formula  symmetry  case  method  remark  result
otherwise hydrogen-covered silicon (110) face  -  band of the Si-H stretch of SiH bonded to Si (one mode per cell) at the reacting site after the step SiH2Cl* → SiH* + HCl(g) (at two bonded surface atoms (Si-SiH2Cl and Si-H)), computational cell 1.3 nm² in area  r2SCAN+rVV10  not checked against measurements; this method's intensities are noisy on Si and Ge, and weak ones by twofold or more; the product may have lower forms  out-of-plane IR intensity per cell 9.3 km/mol
gas-phase dissociative electron attachment e⁻ + EtNH2 → C2H5⁻ + NH2  -  parent molecule: ethylamine  B2GP-PLYP-D3(BJ)//ωB97X-D3(BJ)  not checked against measurements  thermochemical threshold at 0 K 3.82 eV
fluorinated monoclinic ZrO2(-111), with 18.0 F per nm²  -  reaction Zr(OCH3)3* + F* + Si(CH3)3(OCH3)(g) → Zr(OCH3)4* + SiF(CH3)3(g) at a top Zr atom (originally bonded to already come out onto the surface, 6.4 Å from its site, and has 6 F), in a rebuilt form of the surface, 1.33 nm² cell  ωB97M-V//r2SCAN+rVV10  not checked against measurements; includes a rearrangement of the surface; the surface has many rebuilt forms, and lower ones may exist; the surface is metastable, as it has a lower form  reaction energy of the ligand uptake step -0.27 eV
amorphous SiN:H containing 20 at.% hydrogen (modeled as Si44N62H26)  -  reaction Si-H + HBr → Si-Br + H2 of one molecule with one Si-H bond, for a single 1.48 Å bond chosen for its low-energy transition state, bond lengths at the attacked atom Si–H 1.48 Å and Si–N 1.72, 1.73 and 1.75 Å, departing H bound to 1 Si  r2SCAN+rVV10  this method missed its lab check on reaction energies; the glass is a bond-switching model  overall reaction energy from the separated molecule and glass to the reacted glass and gaseous by-product (negative if exothermic) -0.83 eV
β-Si3N4  P63/m  B on Si's site next to B on Si's site, charge -1, spin 1/2, about Cs symmetry, nucleus: B with 4 N at 1.56 to 1.73 Å, part of the defect, 1.73 Å from the atom with the most spin  HSE06  in a test radical the isotropic part was over 25% off the all-electron value  A(¹¹B) principal value (smallest in magnitude) -13.1 MHz; intermediate-magnitude principal value of the ¹¹B hyperfine tensor -18.2 MHz; largest-magnitude principal value of A(¹¹B) -19.1 MHz; core polarisation term of the ¹¹B isotropic HFCC 1.85 MHz
host Zn-O bond close to the interface of an amorphous HfO2 film on amorphous In3GaZn2O8  -  0.9 Å into the amorphous HfO2 from interface 1, total charge 0, reaction: among the atoms of Zn-O + HF, a step that breaks O-H and Hf-O and forms Zn-O, O-Hf and O-H  HSE06  one path at one site in one model; a more direct path may be much lower; more than one step, with one saddle converged; not checked against measurements  saddle-point energy relative to the neutral site and HF at infinite separation 0.57 eV
a-Ga-Zn-O (cation ratio Ga:Zn = 1:5)  -  Zn atom (bonded to 4 O at 1.92 to 2.04 Å), defect-free quenched configuration #1  LAK on r2SCAN geometries  such values missed their lab check; a learned potential made the glass  ⁶⁷Zn quadrupole coupling constant (C_Q) 18.8 MHz
Cu2 Sc1 Si2  I4/mmm  -  TASK  not checked against measurements  G/A (ballistic) across (001) 0.391 ×10¹⁵ S/m²; G/A (ballistic) across (100) 0.413 ×10¹⁵ S/m²; G/A (ballistic) across (110) 0.398 ×10¹⁵ S/m²; G/A (ballistic) across (101) 0.415 ×10¹⁵ S/m²; G/A (ballistic) across (111) 0.397 ×10¹⁵ S/m²; direction-averaged specific Sharvin conductance 0.408 ×10¹⁵ S/m²
CH2NCHC adsorbed on Co/Si-terminated CoSi(100)  -  -  r2SCAN+rVV10//rev-vdW-DF2  the same calculation in rev-vdW-DF2 missed its lab check; the slab's lower magnetic state isn't used  formation energy E_f with respect to gaseous CH4, NH3 and H2 4.42 eV
the aqueous cleavage of the Si-N bond of Si(NH2)3-NHBH2 (a cluster model of SiBN) by HF2⁻  -  3 further explicit waters, etchant at 1 mol/L, associative path  ωB97M-V/C-PCM//B3LYP-D4  this method missed its lab check  product-complex free energy at 25 °C, referenced to the free reactants -42.3 kJ/mol
CH3CH(CH3)CH(CH3)CH3* → CH3CH(CH3)C(CH3)CH3* + H* on Ru(10-11)  -  -  rev-vdW-DF2  -  C-H separation at the saddle point for the dissociating bond 1.55 Å; absolute value of the transition-state imaginary frequency, frozen slab 903 1/cm; transition-state net Bader charge of the adsorbate -0.12 e; zero-point vibrational energy correction to the forward reaction barrier -0.15 eV
oxygen vacancy point defect in non-crystalline Ga2O3  -  structure 7, 180 atoms per cell, EF = EC, μ = ½E(O2)  DD-PBE0  a learned potential made the glass; not checked against measurements; corrected for the glass's own relaxation  E_f + Em (lowest formation energy, long-range migration barrier), q = +2 5.95 eV
C1 Nb1  Fm-3m  Mo diffusion via vacancies, substituting for Nb, as a complex with a vacant Nb site  r2SCAN  this method missed its lab check  extrinsic diffusion activation energy (fixed vacancy concentration) 4.39 eV
charge-compensated Mo-doped monoclinic HfO2 (P21/c) with Mo on 12.5% of the metal sites and metal vacancies on 6.25% of the metal sites  -  zero external stress, random alloy modelled by one Hf26Mo4O64 SQS  LDA  not checked against measurements  pseudocubic lattice parameter, shortest axis 5.014 Å; intermediate pseudocubic lattice parameter 5.112 Å; largest pseudocubic lattice parameter 5.222 Å
Ga1 In1 O4 Zn1  P2/m  O-site S (SO), row-ordered Ga/Zn, q = +1, S = 1/2, O site coordinated by 2 Ga and 2 Zn (mean distance 2.03 Å), approximately Cs symmetry  DD-PBE0 on HSE06 geometries  this charge is never the stable one  spin population summed over all Ga atoms -0.01 electrons; spin population summed over all In atoms 0.00 electrons; spin population summed over all O atoms 0.39 electrons; spin population summed over all S atoms 0.57 electrons; spin population summed over all Zn atoms 0.05 electrons
reaction Pt(acac)* + H* → Pt* + Hacac* on Si-terminated PtSi(011) (axes b < a < c)  -  Hacac: acetylacetone (enol), acac: acetylacetonate  optB88-vdW//rev-vdW-DF2  this method puts whole depositions too far uphill  reaction energy with each species adsorbed separately 1.02 eV
a free-standing (111) film of 5 cation layers cut from cubic P-43m HfO2  -  with 2 × (O replaced by NH) on each face per 44 Å² cell  one-shot HSE06 on r2SCAN+rVV10 orbitals and geometries  not checked against measurements; the film left that phase as it relaxed, and what it became depends on the search; the bare film was held to its symmetry  reaction energy relative to the bare film per O replaced by NH, with NH3 consumed and H2O released (negative if favorable) 0.745 eV
iron-doped HfO2, monoclinic P21/c polymorph, 6.25% cation-site substitution, 1.56% of O sites vacant as compensation  -  zero external stress, random alloy modelled by one Hf30Fe2O63 SQS  r2SCAN+rVV10  -  effective coordination number of Fe 5.4; average bond length of Fe 2.037 Å; effective coordination number of Hf 6.7; average bond length of Hf 2.121 Å; effective coordination number of O 3.4; average bond length of O 2.118 Å
MFM capacitor at V = 0 (film: Pca21 Hf0.5Zr0.5O2 (001), both electrodes: VN (111) with N termination)  -  ordered alloy, 8 cation layers thick, VN (NaCl structure) strained to the film's in-plane lattice, single-domain state, abrupt interfaces, polarization zero at cubic fluorite  r2SCAN+rVV10  the same calculation in HSE06 missed its lab check; an electrode reconstructed; sensitive to spin  Φn (P pointing away from the interface) 1.94 eV; EC − EF at the interface that the polarisation points towards 2.99 eV; Schottky barrier for holes ΦBp (P away from the contact) 2.73 eV; hole Schottky barrier height with polarization pointing toward the interface 1.69 eV
[Ga(OH)(H2O)5]²⁺ in aqueous solution  -  octahedral, spin multiplicity 1  ωB97M-V/SMD//B3LYP-D4 with no outer waters  -  E_HOMO -11.111 eV; E(LUMO) (may correspond to a diffuse state) 0.175 eV; solvation energy from a continuum solvent model -987.6 kJ/mol; electric dipole moment μ (centre-of-mass origin) 6.63 D
anatase-phase TiO2 in which 1 In and 1 P replace Ti atoms in a cell of 8 formula units  -  stress-free Cm phase, most stable arrangement tested, ideal anatase frame with a ≤ b  PBEsol on r2SCAN+rVV10 geometries  not checked against measurements  average a-axis dynamical effective charge of titanium 6.84 e; ⟨Z*bb⟩ of Ti 5.90 e; mean Ti Born charge Z* parallel to the c axis 4.82 e; average a-axis dynamical effective charge of indium 3.36 e; ⟨Z*bb⟩ of In 3.32 e; mean In Born charge Z* parallel to the c axis 4.08 e
decomposition of chemisorbed or physisorbed AlCl3F to surface-bound AlCl2F and Cl on Al/Ir-terminated IrAl(110)  -  -  RPBE//rev-vdW-DF2  this method puts whole depositions too far uphill  reaction energy with each species adsorbed separately -0.40 eV
an isolated pair of neutral Br and Pt atoms  -  lowest electronic state found, spin-unrestricted  scalar-relativistic r2SCAN  -  expectation value of S² at a separation of 0.35 Å 0.75; expectation value of S² at a separation of 0.4 Å 0.75; expectation value of S² at a separation of 0.45 Å 0.76; expectation value of S² at a separation of 0.5 Å 0.76; expectation value of S² at a separation of 0.6 Å 0.75; expectation value of S² at a separation of 0.7 Å 0.75
Sn_In with added H near the a-Al2O3/a-In3GaZn2O8 interface  -  6.6 angstroms inside the In3GaZn2O8 (amorphous) from interface 1  HSE06  one site in one model; not checked against measurements  binding energy (positive if bound) relative to interstitial H 5.3 Å into the amorphous In3GaZn2O8, Fermi level at the VBM of amorphous In3GaZn2O8 -0.66 eV; H binding energy relative to interstitial H 5.3 Å into a-In3GaZn2O8, positive if bound, EF at midgap of a-In3GaZn2O8 -0.66 eV; binding energy versus interstitial H 5.3 Å into amorphous In3GaZn2O8, positive if bound, n-type limit with EF at the a-In3GaZn2O8 CBM -0.66 eV